First-principles data

surface reaction PH2* → PH* + H* on the Ni-terminated δ-Ni2Si(100) surface (axes b < a < c); RPBE//rev-vdW-DF2 (remark: not checked against measurements); surface reaction energy ΔE, each adsorbate in its own cell 0.20 eV
reduced-density amorphous InGaZnO4 (ρ = 4.75 g cm⁻³), O atom (bonded to 1 Ga and 3 Zn; 3.69 Å from the defect) at interstitial H (charge -1; as a hydroxyl; nearest metals Zn at 2.4 Å, Zn at 2.4 Å, Zn at 2.5 Å, Zn at 2.5 Å and Ga at 2.6 Å); r²SCAN (remark: not checked against measurements; a learned potential made the glass; it may ionize in a larger cell; metals trap two of the electrons, and in HSE06 such forms are almost never as stable as charge +1; without the cell's charged background, about 0.2 eV higher per unit of positive charge; with the core hole its sign may differ); ΔE_B(O 1s, initial state) with respect to the pristine-film O average 0.29 eV; initial-state O 1s core-level binding energy shift relative to the same atom in the defect-free structure -0.08 eV
Ru(0001) with 1 ML of H in fcc hollow sites, reaction H2 → H* + H*, cell footprint 1.01 nm², gas pressure set to 10 Pa; transition-state theory on rev-vdW-DF2//r2SCAN+rVV10 (remark: r2SCAN+rVV10 missed its lab check on barriers); Arrhenius parameter E_a for the rate constant from the adsorbed state at 250 °C 0.77 eV; common logarithm of the forward reaction rate coefficient (per second, from the adsorbed state) at 250 °C 1.7; log10 of the reactive sticking coefficient at 250 °C -10.1
zinc-blende Ge0.5Si0.5 [F-43m, No. 216], substitutional Ru on the Si site (Ru_Si), ordered structure, neutral charge state, defect concentration 1×10²⁰ cm⁻³; PBEsol (partly with r2SCAN force constants) + T-matrix and Boltzmann transport (remark: the same calculation in r2SCAN missed its lab check; from a small supercell, whose images affect the defect strongly; the real, disordered material conducts heat much less well); relative reduction in κ_ph (300 K) 56 %; 300 K thermal resistivity rise due to defects 12 m K/kW
the product complex of the gas-phase abstraction TaCl5 + SiCl3 → TaCl4 + SiCl4, doublet; PW6B95-D3(BJ)//ωB97X-D3(BJ) (remark: not checked against measurements; strong spin-orbit coupling is left out); H − H(separated reactants) at 298 K -88.4 kJ/mol
cubic diamond (C), N-As pair (N_C–As_C), lowest-energy configuration for each charge state; HSE06; lowest principal value of the elastic dipole tensor for q = +1, E_F = E_VBM (positive = expansive) 24.9 eV; second-largest principal value of the elastic dipole tensor P_ij at q = +1 with the Fermi level at the valence band edge (positive sign for expansion) 30.4 eV; largest principal value of the elastic dipole tensor in charge state +1 with the Fermi level at the VBM (positive for lattice expansion) 52.7 eV
isolated Cu adatom at an Zn-alloyed A-type step edge on Cu(111) (Zn in alternate edge sites); transition-state theory on RPBE with r2SCAN+rVV10's prefactor (remark: the same calculation in r2SCAN+rVV10 missed its lab check on barriers; the added element's arrangement is assumed); per-path rate constant for hopping along the foot of the step at 25 °C 4.3e+07 s⁻¹; per-path rate constant for hopping along the foot of the step at 100 °C 4.2e+08 s⁻¹; per-path rate constant for hopping along the foot of the step at 250 °C 5.8e+09 s⁻¹; per-path rate constant for hopping along the foot of the step at 400 °C 2.5e+10 s⁻¹
the reaction Al(CH3CH(CH2)CH3)2Cl* → Al(CH3CH(CH2)CH3)2* + Cl* on Al/Ni-terminated NiAl(110); harmonic transition-state theory on RPBE//rev-vdW-DF2 (remark: the saddle has no imaginary mode on a rigid slab); log10 k_fwd (s⁻¹) at 200 °C 8.7; log10 k_fwd (s⁻¹) at 300 °C 9.4; log10 k_fwd (s⁻¹) at 400 °C 9.9; common logarithm of the rate constant of the back reaction in s⁻¹ per site, at 300 °C and unit coverages 10.2; log10 of the reactive sticking coefficient at 300 °C -10.1
substitutional F at the O site in a-InGaZnO with In:Ga:Zn = 1:3:6, O site, defect-free cell: d(O–Ga) = 1.85 Å, d(O–Zn) = 1.96, 2.05 Å, d(O–In) = 2.63 Å; HSE06 (relaxed in HSE06) (remark: a learned potential made the glass; not checked against measurements; one site in one model); (+1/−1) level's depth below the conduction band minimum -0.39 eV
interstitial H in amorphous In-Ga-Zn oxide (In:Ga:Zn = 1:3:2), charge +1, as a hydroxyl whose O is bonded to Ga at 1.88 Å, In at 2.14 Å, with the next O 1.65 Å from H; r²SCAN (remark: a learned potential made the glass; this method's wavenumbers just missed their lab check); harmonic O–H stretch wavenumber 2887 1/cm; O–H bond length 1.007 angstrom; Bader charge of H 0.64 e
a regular In-O bond near the interface of amorphous Al2O3 on amorphous InGaZnO4, 2.0 Å into the amorphous InGaZnO4 from interface 1, total charge 0, reaction: In-O + NH3 → In-NH2 + H-O; HSE06 (remark: one path at one site in one model; the bonds that change differ from those named; an end point may not be fully relaxed; not checked against measurements); relative energy of the initial state (zero: separated neutral site and NH3 gas molecule) 0.33 eV
bare Mo(110), MoO2Cl2 adsorbed on a full inhibitor layer of hexamethyldisilazane (bound by SiMe3(NHSiMe3) → SiC3H10N* + SiC3H9*; 1.3 per nm²), 1.54 nm² cell, gas at 10 Pa; transition-state theory on r2SCAN+rVV10 (remark: not checked against measurements; the adsorbed precursor is ionized, so this holds only at about one per cell; with estimated vibrations); log₁₀ of the equilibrium fractional surface coverage of the undissociated molecule at 400 °C, reactions excluded -8.8
hydrogen-terminated Si(001)-2×1 surface with SB steps in the non-rebonded configuration, reaction Si3H8(g) + H* → Si2H5* + SiH4(g) (exchange with a surface group; the molecule's Si atom gives one of its own H atoms to the leaving group, and takes the surface's) at a surface Si atom at a step's edge, lateral cell area of 4.73 nm²; rev-vdW-DF2//r2SCAN+rVV10 (remark: not checked against measurements); E_ads before reaction (negative = bound) -0.40 eV; reaction energy from separated reactants to separated products -0.22 eV; ΔE_rxn from the separated reactants to the adsorbed products, prior to desorption -0.39 eV; desorption energy of the gaseous product 0.17 eV
gas-phase ligand exchange Ru(Me-amd)2(CO)2 + BH3 → RuH(Me-amd)(CO)2 + BH2N(C(CH3)(NCH3))(CH3), Me-amd: N,N'-dimethylacetamidinate; transition-state theory with Eckart tunneling on ωB97M-V//ωB97X-D3(BJ) (remark: not checked against measurements; in ωB97M-V at 300 °C it's limited by collisions, so only an upper bound; overstated, as the saddle lies below the reactants; the pair may be trapped as a complex); log10 rate constant (cm3 molecule-1 s-1, 100 °C, high-P limit) -9.2; log10 rate constant (cm3 molecule-1 s-1, 200 °C, high-P limit) -9.2; log10 rate constant (cm3 molecule-1 s-1, 300 °C, high-P limit) -9.2; log10 rate constant (cm3 molecule-1 s-1, 400 °C, high-P limit) -9.5
amorphous HfO2 with 6.7 OH per nm², reaction O-H* + MoO2Cl2 → O-MoO2Cl* + HCl at a full inhibitor layer of (dimethylamino)trimethylsilane (bound by SiMe3(NMe2) + H* → SiC3H9* + C2H7N; 2.5 per nm²), 1.19 nm² cell; rev-vdW-DF2//r2SCAN+rVV10 (remark: not checked against measurements; one patch of a glass that a learned potential made); reaction energy from the separated reactants to the separated products -0.16 eV
clean RuAl(110) slab, F atom (bonded to C; one of 6 alike) of intact adsorbed hexafluorobutadiene, surface coverage 1.00 nm⁻²; r2SCAN ΔSCF on r2SCAN+rVV10 geometries (remark: its lab check passed, but had no case like this; at best metastable, as a reacted form is lower); binding energy E_b of the fluorine 1s level with respect to the Fermi energy after calibration to one experimental line 685.94 eV
gas-phase formation of NbHI4 and SiH3SiH2I from NbI5 and Si2H6 via ligand exchange; transition-state theory with Eckart tunneling on ωB97M-V//ωB97X-D3(BJ) (remark: not checked against measurements); log10 rate constant (cm3 molecule-1 s-1, 100 °C, high-P limit) -22.3; log10 rate constant (cm3 molecule-1 s-1, 200 °C, high-P limit) -20.8; log10 rate constant (cm3 molecule-1 s-1, 300 °C, high-P limit) -19.7; log10 rate constant (cm3 molecule-1 s-1, 400 °C, high-P limit) -19.0
neutral Cu atom interacting with a neutral Os atom in vacuum, state: lowest found, energy reference: free atoms; scalar-relativistic PBE0 (remark: not checked against measurements; lacks spin-orbit coupling, which matters here); interatomic potential at 1 Å 151.6 eV; interatomic potential at 1.1 Å 92.83 eV; interatomic potential at 1.2 Å 57.31 eV; interatomic potential at 1.3 Å 35.60 eV; interatomic potential at 1.4 Å 22.24 eV; interatomic potential at 1.5 Å 13.80 eV
tetragonal PbTiO3 [P4mm], Sn on Ti's site; DD-RSH-CAM (remark: this charge state isn't settled); shortest Sn–O separation, defect charge +2 1.98 angstrom; Sn displacement from the ideal lattice site, charge state +2 0.17 angstrom; shortest Sn–O separation, defect charge 0 1.95 angstrom; Sn displacement from the ideal lattice site, charge state 0 0.04 angstrom
Si4O5N2 on Si(001), Si dangling bond (backed by three Si, a centre of the Pb family) near the interface, 0.9 Å into the Si from interface 1, total charge +1, reaction: among the atoms of Si-H + H in a bond of the channel, a step that breaks Si-H and Si-H and forms Si-Si and H-H; HISS (remark: one path at one site in one model; the H2 is bound to the site; the end differs between HSE06 and r2SCAN; the same calculation in HSE06 missed its lab check); final-state energy relative to the isolated neutral dangling bond, gas-phase H2 and a hole at the Si VBM 0.09 eV
bare W(110) surface, reaction Ta(NMe2)5 → Ta(NMe2)4* + NMe2* (Ta(NMe2)5 = pentakis(dimethylamido)tantalum) at a full inhibitor layer of butanethiol (bound by BuSH → C4H9* + S* + ½ H2; 2.7 per nm²), slab cell with a surface area of 1.48 nm²; optB88-vdW//r2SCAN+rVV10 (remark: not checked against measurements; an unconfirmed saddle; the inhibitors move aside, over an unknown barrier); ΔE_TS (vs. separated reactants) 0.59 eV; activation energy from the adsorbed state 1.75 eV; change in transition-state energy due to the inhibitor (inhibited − uninhibited, most favorable site on each) 2.54 eV
amorphous In-Ga-Zn oxide (In:Ga:Zn = 2:2:1), In atom (bonded to 6 O at 2.12 to 2.46 Å), defect-free, quenched sample 4; LAK on r2SCAN geometries (remark: such values missed their lab check, which had only other elements; a learned potential made the glass); ¹¹⁵In quadrupolar coupling constant C_Q 204 MHz
interstitial O2 in amorphous In-Ga-O (In:Ga = 3:1), charge -2, as a peroxide ion, with O bonded to Ga at 1.91 Å, In at 2.41 Å, and O bonded to In at 2.21 Å, In at 2.24 Å; r²SCAN (remark: a learned potential made the glass); O–O bond length 1.487 angstrom; highest harmonic vibrational frequency of the defect atoms (host fixed) 864 1/cm; ⟨q_Bader⟩ of those O atoms -0.71 e
monoclinic ZrO2 [P21/c, No. 14], substitutional F on the O site (F_O), charge 0, spin 1/2, on the O site with 3 Zr at a mean 2.09 Å, about C1 symmetry, nucleus: Zr with 7 O at 2.03 to 2.29 Å, 3.95 Å from the atom with the most spin; HSE06 (remark: hardly checked against measurements for such a metal; much of the isotropic part may be the PAW potential's error; the isotropic part is numerically unsure by about 3 MHz; the orbital term is left out, and may be large; the isotropic part lacks core polarization); ⁹¹Zr isotropic hyperfine coupling constant 6.01 MHz
the product complex of the gas-phase reaction Al(CH3CH(CH3)O)(CH3)2 + Si(OH)(OSiH3)3 → Al(CH3CH(CH3)O)(CH3)(OH) + Si(CH3)(OSiH3)3, singlet; second reactant: a molecular model of a lone silanol; surface modeled: silica; r2SCAN-D4//ωB97X-D3(BJ) (remark: not checked against measurements); H − H(separated reactants) at 298 K -133.5 kJ/mol
amorphous In-Ga-Zn-O (In:Ga:Zn = 2:1:1), O atom (bonded to 2 In and 2 Zn at 1.92 to 2.17 Å), undefected host, quenched structure no. 1; r2SCAN with semicore states (remark: such values missed their lab check; a learned potential made the glass; the sign means little, as η is near 1); C_Q(¹⁷O) 1.47 MHz
monoclinic Ga2O3, substitutional Na on the Ga site (Na_Ga), octahedral Ga site, -2 charge state, free-carrier scattering neglected, defect concentration 1×10²⁰ cm⁻³, directionally averaged; HSE06 (partly with r2SCAN force constants) + T-matrix and Boltzmann transport (remark: the same calculation in r2SCAN missed its lab check on dopants that give free carriers; the defect's scattering is probably a little low); lattice contribution to the thermal conductivity at 200 K 22.9 W/m·K; lattice contribution to the thermal conductivity at 400 K 10.8 W/m·K; lattice contribution to the thermal conductivity at 600 K 7.17 W/m·K
the reaction Ir(acac)3* → Ir(CH3C(O)CC(CH3)O)(acac)2* + H* on Ir(111) precovered with 3.7 NH per nm², 1.61 nm² cell, acac: acetylacetonate; harmonic transition-state theory on RPBE//rev-vdW-DF2 (remark: the layer rearranges into a higher form than its reference, and a lower one may exist; the search may have missed a lower arrangement of the layer; any barrier to entering the layer is left out; may be too fast, as any rise to the separated fragments isn't counted); log10 of the probability of reaction per impinging gas molecule at 300 °C, provided the layer does not block it -38.3
amorphous In-Ga-Zn-O (In:Ga:Zn = 2:1:2), H atom (of a hydroxyl; nearest O at 1.008 and 1.57 Å; its O has Ga at 1.90 Å (which has 4 O), Zn at 2.06 Å (4 O), Zn at 2.24 Å (5 O)) at interstitial H (charge -1; as a hydroxyl; nearest metals Zn at 2.3 Å, Ga at 2.5 Å, Ga at 2.5 Å, Zn at 2.6 Å and Zn at 2.8 Å); LAK on r2SCAN geometries (remark: such values missed their lab check, which had only other elements; a learned potential made the glass; metals trap two of the electrons, and in HSE06 such forms are almost never as stable as charge +1); NQCC C_Q for ²H 0.170 MHz; EFG asymmetry parameter η 0.10
TiN(111) + 1 ML O (next-layer N sites) + 1/3 ML H (on O), MoCl5 adsorbed on a full inhibitor layer of trimethoxy(propyl)silane (bound by Si(nPr)(OMe)3 + H* → SiC5H13O2* + CH4O; 1.8 per nm²), cell footprint 1.62 nm², gas pressure set to 10 Pa; transition-state theory on r2SCAN+rVV10 (remark: not checked against measurements; each molecule is taken to wait as the bound ion; the adsorbed precursor is ionized, so this holds only at about one per cell; with estimated vibrations); log₁₀ of the equilibrium fractional surface coverage of the undissociated molecule at 400 °C, reactions excluded 0.0
gas-phase dissociative electron attachment e⁻ + AsCl2(OEt) → AsCl(OEt)⁻ + Cl; r2SCAN-D4//ωB97X-D3(BJ) (remark: not checked against measurements); thermochemical threshold at 0 K 2.19 eV
a-Ta2O5 slab with 4.7 surface OH per nm², reaction [C6H5N]H* + Ru(EtCp)2 → [C6H5N]Ru(EtCp)* + EtCpH (Ru(EtCp)2 = bis(ethylcyclopentadienyl)ruthenium) at a full inhibitor layer of aniline (bound by aniline + OH* → C6H6N* + H2O; 3.9 per nm²), slab cell with a surface area of 1.27 nm²; r2SCAN+rVV10 (remark: a spectator ligand has slipped on or left its metal; an unconfirmed saddle; one patch of a glass that a learned potential made; the slab has a lower form); transition-state H–C distance (reacting atoms) 2.09 angstrom; transition-state Ru–N distance (reacting atoms) 2.30 angstrom; transition-state N–H distance (reacting atoms) 1.55 angstrom; shortest of 5 reacting Ru–C distances in the TS geometry 2.12 angstrom; reacting Ru-C distance at the transition state, longest of 5 2.20 angstrom